Calculated properties

Hf2SnSSe5 (P3m1), +0.8% uniaxial strain along [11-20] by PET-OMAD-S+D3(BJ) (machine-learned potential) -> frequency of the lowest Γ-point optical mode (negative values denote imaginary frequencies) 25.30 cm⁻¹
GeSi4 (I-4m2), at 0.5 GPa by PET-OMAD-S (machine-learned potential) -> frequency of the lowest Γ-point optical mode (negative values denote imaginary frequencies) 79.18 cm⁻¹
YSc2GaN4 (Pmm2) by PBEsol -> frequency of the lowest Γ-point optical mode (negative values denote imaginary frequencies) 114.1 cm⁻¹, average ε∞ 6.741, orientationally averaged refractive index in the long-wavelength limit 2.596
beta-MoB (Cmcm, no. 63), ε_biax = -1.6% in the (001) plane by PBEsol -> frequency of the lowest Γ-point optical mode (negative values denote imaginary frequencies) 225.3 cm⁻¹
IF (P21/c, no. 14) by rVV10 -> frequency of the lowest Γ-point optical mode (negative values denote imaginary frequencies) 15.58 cm⁻¹
NaO (P63/mmc), at 3 GPa by r²SCAN -> frequency of the lowest Γ-point optical mode (negative values denote imaginary frequencies) 122.7 cm⁻¹, average ε∞ 2.486, orientationally averaged refractive index in the long-wavelength limit 1.577, birefringence (ne − no) 0.207
Zn2CdTe3 (Cc, no. 9), under biaxial strain of +1.5% in the (001) plane, other dimensions fixed by r²SCAN -> frequency of the lowest Γ-point optical mode (negative values denote imaginary frequencies) 38.17 cm⁻¹, average ε∞ 7.853, orientationally averaged refractive index in the long-wavelength limit 2.802
Sc3GaO (Pm-3m) by PBEsol -> frequency of the lowest Γ-point optical mode (negative values denote imaginary frequencies) 148.5 cm⁻¹, electron-phonon coupling constant λ 0.312, electron mean free path λ (300 K) 5.582 nm
MoNb7Ti4 (I4/mmm, no. 139) by r²SCAN -> frequency of the lowest Γ-point optical mode (negative values denote imaginary frequencies) -44.33 cm⁻¹
RbAgH3 (I4/mmm) by HSE06 -> frequency of the lowest Γ-point optical mode (negative values denote imaginary frequencies) 50.38 cm⁻¹
HfLi4S4 (I-42m, no. 121) by SevenNet-l3i5 (machine-learned potential) -> frequency of the lowest Γ-point optical mode (negative values denote imaginary frequencies) 118.4 cm⁻¹
BaAg2Si2 (I4/mmm), +2% biaxial strain in the (110) plane by r²SCAN -> frequency of the lowest Γ-point optical mode (negative values denote imaginary frequencies) 60.37 cm⁻¹
cubic perovskite SrFeO3 (Pm-3m), +4.5% uniaxial strain along [001] by HSE06 -> frequency of the lowest Γ-point optical mode (negative values denote imaginary frequencies) 114.2 cm⁻¹
BiNi6Sb (Cmmm, no. 65) by HSE06 (remark: doubtful: it relaxed to a cell whose proportions differ from the given one's by over 8%) -> frequency of the lowest Γ-point optical mode (negative values denote imaginary frequencies) 14.96 cm⁻¹
Rb2SrCdCl6 (Fm-3m), on the lattice of Cs2SrCdCl6 by r²SCAN -> frequency of the lowest Γ-point optical mode (negative values denote imaginary frequencies) -52.73 cm⁻¹, average ε∞ 2.586, orientationally averaged refractive index in the long-wavelength limit 1.608, birefringence (ne − no) 0.000
Cu2LuLaO2Se2 (P4mm, no. 99), under uniaxial strain of -2.4% in the [100] direction by PBEsol -> frequency of the lowest Γ-point optical mode (negative values denote imaginary frequencies) 54.99 cm⁻¹
BaIrGe (P4/nmm), +1.5% biaxial strain in the (001) plane by r²SCAN (remark: doubtful: it relaxed to a cell whose proportions differ from the given one's by over 8%) -> frequency of the lowest Γ-point optical mode (negative values denote imaginary frequencies) 64.60 cm⁻¹
Mg4LaAg (P4/mmm) by HSE06 -> frequency of the lowest Γ-point optical mode (negative values denote imaginary frequencies) 65.14 cm⁻¹
GeBrI (C2/m, no. 12) by r2SCAN+rVV10 -> frequency of the lowest Γ-point optical mode (negative values denote imaginary frequencies) 32.71 cm⁻¹
TiMo3B4 (Pmm2) by PET-OMAD-S (machine-learned potential) -> frequency of the lowest Γ-point optical mode (negative values denote imaginary frequencies) 149.0 cm⁻¹
Sc2Y2O (P4/mmm, no. 123) by BEEF-vdW -> frequency of the lowest Γ-point optical mode (negative values denote imaginary frequencies) 121.6 cm⁻¹
ZnCsSb (R3m, no. 160) by PET-OMat-S (machine-learned potential) -> frequency of the lowest Γ-point optical mode (negative values denote imaginary frequencies) 37.30 cm⁻¹
Li2SrO2 (I41/amd, no. 141) by LDA+U -> frequency of the lowest Γ-point optical mode (negative values denote imaginary frequencies) -119.8 cm⁻¹, average ε∞ 3.510, orientationally averaged refractive index in the long-wavelength limit 1.873, birefringence (ne − no) -0.049
MgSiO3 ilmenite by PBEsol -> frequency of the lowest Γ-point optical mode (negative values denote imaginary frequencies) 282.6 cm⁻¹, mean phonon thermal conductivity κph at a temperature of 300 K 23.69 W m⁻¹ K⁻¹, basal-plane (⊥ c) lattice thermal conductivity at T = 300 K 26.23 W m⁻¹ K⁻¹, lattice thermal conductivity κL along c at 300 K 18.63 W m⁻¹ K⁻¹, average lattice thermal conductivity of the isotopically pure crystal at 300 K 24.14 W m⁻¹ K⁻¹; vs expt.: MgSiO3 (enstatite, Pbca): thermal conductivity 4.5 W/(m K) (298 K, average of literature measurements, mostly 20-35 C), thermal conductivity 4.34 W/(m K) (293 K)
PbTi2O5 (C2) by MACE-MPA-0 (machine-learned potential) -> frequency of the lowest Γ-point optical mode (negative values denote imaginary frequencies) -49.73 cm⁻¹
Ga2ScLa (P4/mmm, no. 123), under uniaxial strain of -0.5% in the [001] direction by r²SCAN -> frequency of the lowest Γ-point optical mode (negative values denote imaginary frequencies) 83.23 cm⁻¹
ZnCdSeTe (I212121, no. 24), pressure: 8 GPa by PBEsol -> frequency of the lowest Γ-point optical mode (negative values denote imaginary frequencies) 14.18 cm⁻¹
SrBaAg2Sb2 (P-4m2, no. 115) by SevenNet-l3i5 (machine-learned potential) -> frequency of the lowest Γ-point optical mode (negative values denote imaginary frequencies) -34.95 cm⁻¹
SnNbZr (I4/mmm, no. 139), under biaxial strain of +3% in the (110) plane, other dimensions fixed by r²SCAN -> frequency of the lowest Γ-point optical mode (negative values denote imaginary frequencies) 81.44 cm⁻¹
SnSiO4 (Pmn21) by PBEsol -> frequency of the lowest Γ-point optical mode (negative values denote imaginary frequencies) 124.3 cm⁻¹, mean phonon thermal conductivity κph at a temperature of 300 K 15.02 W m⁻¹ K⁻¹, average lattice thermal conductivity of the isotopically pure crystal at 300 K 15.36 W m⁻¹ K⁻¹
In2ZrY (Fm-3m, no. 225) by PBEsol -> frequency of the lowest Γ-point optical mode (negative values denote imaginary frequencies) 120.7 cm⁻¹
HgNa2SiS3Se (Cm, no. 8) by PBEsol -> frequency of the lowest Γ-point optical mode (negative values denote imaginary frequencies) 47.41 cm⁻¹, average ε∞ 5.808, orientationally averaged refractive index in the long-wavelength limit 2.410